Simulation summary

Q: What does PBEsol at r2SCAN's lattice give for C on O's site next to Sr on Hf's site in HfO2 (Pca21) (charge -2, at a 4-fold site of O, C1 symmetry)?
A: The length of the defect's C-O bond is 1.567 Å.

Q: What does r2SCAN+rVV10 give for a C atom (in C12H10Co2O6; bonded to O, C and 2 Co) of reacted dicobalt hexacarbonyl tert-butylacetylene (rearranged) on hydroxylated monoclinic ZrO2(-111) surface (4.5 bridging OH/nm²) (coverage 0.75 per nm²) (remark: other products may be lower)?
A: The C-O bond distance is 1.24 Å, the bond distance R(C–C) is 1.43 Å, the shortest C–Co bond length is 1.94 Å, the maximum C–Co bond length is 2.20 Å and the Δz above the uppermost heavy atom of the adsorbate-free surface is 1.7 Å.

Task: estimate the r2SCAN+rVV10 result for a C atom (bonded to O and W; one of 5 alike) of intact adsorbed W(CO)6 on GaN(10-10) (clean surface) (coverage 1.01 per nm²) (remark: at best metastable, as a reacted form is lower).
Answer: C-O bond distance 1.17 Å, C-W bond distance 2.00 Å and Δz above the uppermost heavy atom of the adsorbate-free surface 2.2 Å